DFT results

Crystal  Symmetry  Case  Theory  Remark  Result
CdHg2STe2  Imm2  (100) surface, 11.2 Å film  DFT-LDA  doubtful: it includes the strain energy of another functional's geometry  surface energy 0.30 J/m2
Pb$_{3}$SSe$_{2}$  C2/c, monoclinic  (010) slab, 12.8 Å thin film  HSE  -  calculated smallest direct gap 1.610 eV